1. Na3Ni2SnO6 (space group P-1): r²SCAN+U magnetization 0.27 T
2. NaPu2Cl8 (space group P-1): r²SCAN+U magnetization 0.33 T
3. Ta4Nb3Fe (space group P4/mmm): r²SCAN magnetization 0.068 T, Fermi-level spin polarization -1 %
4. Ni3Pt (space group Pmm2): r²SCAN magnetization 0.66 T, Fermi-level spin polarization -73 %; vs expt.: Ni0.75Pt0.25 (alloy): saturation moment per atom 0.44 μB
5. LiAgNpCl6 (space group P-31c): r²SCAN+U magnetization 0.15 T
6. CsMn2GeI8 (space group C2/m): r²SCAN+U+rVV10 magnetization 0.21 T, Fermi-level spin polarization 23 %
7. RbK2CrCl6 (space group P2_1/c): r²SCAN+U+rVV10 magnetization 0.12 T
8. CsSrMoF6 (space group Imma): r²SCAN+U magnetization 0.21 T
9. Rb2Cu2MnTe4 (space group C2/m): r²SCAN+rVV10 magnetization 0.16 T, Fermi-level spin polarization 46 %
10. Ca4AgBi (space group C2/c): r²SCAN magnetization 0.025 T, Fermi-level spin polarization -22 %
11. Mn3Ga2Cr12Se24 (space group I-4m2): r²SCAN magnetization 0.67 T
12. V3Br7Cl (space group P3m1): r²SCAN+U+rVV10 magnetization 0.29 T, Fermi-level spin polarization 100 %
13. FeNi6Ag (space group P4/mmm): r²SCAN magnetization 0.88 T, Fermi-level spin polarization -61 %
14. CrNi6Cu (space group P4/mmm): r²SCAN magnetization 0.005 T, Fermi-level spin polarization -75 %
15. Mn2TaSe6 (space group C2/m): r²SCAN+rVV10 magnetization 0.40 T, Fermi-level spin polarization 77 %
16. RbPb2UBr8 (space group P2/m): r²SCAN+U magnetization 0.074 T
17. Ag6MnF12 (space group R-3): r²SCAN+U magnetization 0.042 T, Fermi-level spin polarization 100 %
18. ordered Fe7Ga0.5Al0.5 (space group Cmmm): r²SCAN magnetization 2.19 T, Fermi-level spin polarization -39 %
19. MgCo4Zn8 (space group I4/mmm): r²SCAN magnetization 0.37 T, Fermi-level spin polarization 14 %
20. InCrSnF6 (space group P3m1): r²SCAN+U+rVV10 magnetization 0.25 T
21. CeGd3S4 (space group C2/m): r²SCAN magnetization 0.38 T, Fermi-level spin polarization -10 %
22. K4ReO5 (space group I4): r²SCAN magnetization 0.066 T
23. Sc3Co2Pt (space group P4/mmm): r²SCAN magnetization 0.11 T, Fermi-level spin polarization 53 %
24. Rb3Li2NpCl9 (space group P-3m1): r²SCAN+U magnetization 0.083 T
25. CrAsS (space group Pca21): r²SCAN magnetization 0.66 T
26. La2NpO6 (space group C2/m): r²SCAN magnetization 0.090 T
27. Li3PuAs2 (space group P-3m1): r²SCAN magnetization 0.53 T, Fermi-level spin polarization 100 %
28. MnFe3Sb2(PO4)6 (space group P1): r²SCAN+U magnetization 0.025 T
29. CsZnBe2F8 (space group R-3): r²SCAN magnetization 0.068 T
30. CsYPuBr6 (space group P-31c): r²SCAN+rVV10 magnetization 0.19 T
31. K3TiF6 (space group P-1): r²SCAN+U magnetization 0.069 T
32. Cs6ZnCoO5 (space group Cm): r²SCAN+U+rVV10 magnetization 0.11 T